Calculations on the orthorhombic Co₂P(111) surface with r²SCAN yield a surface formation energy of 2.0 J m-2.
Calculations on Li2O (space group Pnma) with HSE06 yield a 300 K lattice thermal conductivity (LTC) along a from the Peierls–Boltzmann equation using HSE06 of 4.09 W/m-K, a phononic thermal conductivity κ_ph parallel to the crystallographic b axis at room temperature from the BTE at the HSE06 level of 3.90 W/m-K, a lattice thermal cond. κ_latt ∥ c (T = 300 K, HSE06, Boltzmann eq.) of 3.53 W/m-K, a phonon mean free path at 50% cumulative lattice thermal conductivity at room temperature (BTE, HSE06) of 3.4 nm, an average isotopically pure lattice thermal conductivity at room temperature (BTE, HSE06) of 3.87 W/m-K and a fraction of the scattering of heat-carrying phonons arising from four-phonon (4ph) processes in an HSE06 Boltzmann transport calculation at room temperature of 18.0 %.
Calculations on hexagonal Ca₃SbBO₃ (space group P6₃/mmc, no. 194) with r2SCAN, quasi-harmonic to first order yield an average linear CTE at room temperature (r2SCAN) of 13.2 ppm/°C, an average linear thermal expansion coefficient from 300 to 1000 K calculated with r2SCAN of 14.1 ppm/°C, a r2SCAN-calculated mean Grüneisen constant at room temperature of 1.45 and an isochoric temperature derivative of pressure at room temperature from r2SCAN of 2.52 MPa/K.
With r²SCAN, we obtain for orthorhombic YZr₄N₆ (space group Cmcm, no. 63) a lowest zone-centre optical mode frequency of 61 cm^-1 and a highest Γ-point phonon frequency without LO–TO splitting of 704 cm^-1.
Calculations on tetragonal Ni₃PtAl₄ (space group P4/mmm, no. 123) with r²SCAN yield a magnetic moment of 0.0 μB/atom.
Calculations on Cr2AlC MAX phase (space group P63/mmc) (wavelength: 633, thickness: 10) with PBEsol, from the optical spectrum yield a plasma frequency of the Drude term of 3.96 eV.
With HSE06, on the structure from r2SCANh, of the electrons alone, at long wavelengths, we obtain for α-BiTaO₄ a HSE06 refractive index of 2.232 and a HSE06 birefringence of 0.054.
With DD-r2SCANH with spin-orbit coupling, we obtain for tetragonal Mg₂CdZn₂Te₅ (space group I4̄m2, no. 119) a smallest vertical gap relative to the band gap E_g, both from DD-r2SCANH of 0.00 eV.
With r²SCAN, we obtain for the (121) surface of Sr2GaTaO6 (space group I4/m) an ionisation energy of 5.5 eV.
Calculations on wurtzite MgSe (space group P63mc) with Boltzmann equation in r2SCAN yield a Wigner coherence term as a fraction of the total lattice thermal conductivity at room temperature (r2SCAN, Boltzmann transport) of 0.15 %, a ratio of largest to smallest principal lattice thermal conductivity at room temperature from the phonon Boltzmann equation at the r²SCAN level of 1.17, a lattice thermal conductivity along the least conductive direction at room temperature (BTE, r2SCAN) of 23.56 W/m-K, a mean relative phonon linewidth at room temperature (BTE, r2SCAN) of 0.74 % and a r²SCAN-calculated mean κ_ph at room temperature of 24.91 W/m-K.
Calculations on rhombohedral Ca₃WO₆ (space group R3̄, no. 148) (temperature: 300) with Boltzmann equation in PET-MAD, on a structure that the potential relaxed and DFT didn't yield a relative weight of the Wigner coherence term in κ_lat at room temperature (BTE with an ML interatomic potential) of 7.14 %, a 4ph share of the total scattering rate of heat-carrying phonons at room temperature (phonon BTE with an ML potential) of 3.3 %, a mean free path above which phonons carry half of the heat at room temperature (Boltzmann transport, machine-learned potential) of 54.1 nm, a κ_lat (a axis, 300 K, MLIP-BTE) of 6.40 W/m-K, a lattice contribution to the thermal conductivity along b at room temperature (Boltzmann transport, ML interatomic potential) of 6.40 W/m-K and a c-axis lattice thermal conductivity at room temperature from the Boltzmann transport equation with a machine-learned potential of 6.17 W/m-K.
Calculations on hexagonal PbTa₃S₆ (space group P6₃/mcm, no. 193) with r2SCAN+rVV10, from the Fermi surface yield a mean plasma frequency of 2.31 eV.
With r2SCAN+rVV10, we obtain for BaZnBi2 (space group I4/mmm) a compression modulus of 39 GPa.
With r2SCAN+rVV10, we obtain for tetragonal ZnIn₂SnAs₄ (space group I4̄2m, no. 121) a calculated VBM–CBM gap of 0.2 eV.
Calculations on the trigonal Ga₂Sb₂Te₅(0001) surface (space group P3̄m1, no. 164) with r2SCAN+rVV10 yield a surface formation energy of 0.2 J m-2.
Calculations on orthorhombic CaAlO(BO₃) (space group Ccc2, no. 37) with r²SCAN yield a formation energy from the elements of -3.1 eV per atom.
With r²SCAN, we obtain for the monoclinic Ti₃Fe₅P₄(101̄) surface (space group Pm, no. 6) a surface formation energy of 2.1 J m-2.
With G₀W₀@r2SCAN, we obtain for α-Si3N4 (space group P31c) a calculated minimum direct G0W0 band gap without excitonic effects of 7.09 eV.
Calculations on cubic Cd₃Ga₂Ge₃O₁₂ (space group Ia3̄d, no. 230) with r²SCAN yield a compression modulus of 155 GPa.
With r2SCAN+DMFT at 600 K, we obtain for orthorhombic BiRu₂O₇ (space group I2₁2₁2₁, no. 24) a change in resistivity ρ on lowering the assumed scattering rate from Γ to Γ/10 of 34 %, an electronic contribution to the thermal conductivity of the paramagnetic phase at 600 K (DMFT) of 7.8 W/m-K and a paramagnetic-state power factor at 600 K from dynamical mean-field theory of 0.0 μW/(cm K²).
Calculations on monoclinic Cd₂MoO₄(SeO₃) (space group P2₁, no. 4) with Boltzmann equation in r2SCAN yield a Wigner coherence term as a fraction of the total lattice thermal conductivity at room temperature (r2SCAN, Boltzmann transport) of 37.92 %, a κ_ph anisotropy (most conductive over least conductive direction) at room temperature in r2SCAN of 1.29, a lowest directional κ_L at room temperature (r2SCAN) of 0.77 W/m-K, a r2SCAN average phonon linewidth-to-frequency ratio at room temperature of 6.7 % and an average lattice thermal conductivity at room temperature from the Boltzmann transport equation with r2SCAN of 0.86 W/m-K.
With r²SCAN, we obtain for monoclinic Ba₂Ca(BO₃)₂ (space group C2/m, no. 12) a density of 4.72 g/cc, an E_compound − E_competing phases of -35 meV per atom and a cohesive energy E_c of 6.34 eV per atom.
With r²SCAN, we obtain for tetragonal NaAlSe₂ (space group I4/mcm, no. 140) a density of 3.75 g/cc, an E_compound − E_competing phases of 25 meV per atom and a cohesive energy E_c of 3.64 eV per atom.
With r2SCAN+rVV10, harmonic, we obtain for monoclinic Mg₂HgSe₃ (space group Cc, no. 9) a r2SCAN frequency of the lowest optical mode at Γ (negative values denote imaginary frequencies) of 27 cm^-1, a r2SCAN maximum zone-center phonon frequency without the nonanalytic correction of 303 cm^-1, a r2SCAN minimum phonon frequency ω_min over cell-doubling modes (< 0 if imaginary) of 22 cm^-1, a r2SCAN imaginary soft-mode frequency (most negative value, 0 if none) of 0 cm^-1, an upper limit of the r2SCAN phonon spectrum of 325 cm^-1 and a mean vibrational frequency from the r²SCAN functional of 162 cm^-1.